Calculated properties

O-site N near the a-HfO₂/a-In₃GaZn₂O₈ interface (layer: amorphous In₃GaZn₂O₈, distance from interface 1: 6.4 Å, bonded atoms: 1 Ga + 2 In + 1 Zn) was studied in HSE06 (remark: one site in one model; the glass itself may hold the carrier; includes a wider rearrangement of the stack; this method missed its lab check), where its thermodynamic transition level ε(+2/-1) relative to the valence band maximum of amorphous In₃GaZn₂O₈ equals 1.87 eV, its trap depth below the conduction band of amorphous In₃GaZn₂O₈, +2/-1 transition equals 0.39 eV, its thermodynamic transition level ε(+2/-1) relative to the valence band maximum of amorphous HfO₂ equals 2.03 eV and its trap depth below the conduction band of amorphous HfO₂, +2/-1 transition equals 3.53 eV.

Within HISS, interstitial O near the a-Al₂O₃/a-In₃GaZn₂O₈ interface (a-In₃GaZn₂O₈, 7.3 Å from interface 2, neighbours 1 In + 1 O + 1 Zn at q = +2, 2 In + 2 Zn at q = -2) (remark: one site in one model; a metastable level in HSE06; the glass itself may hold the carrier; the same calculation in HSE06 missed its lab check) is found to have a thermodynamic transition level ε(0/-1) relative to the valence band maximum of amorphous In₃GaZn₂O₈ of 2.57 eV.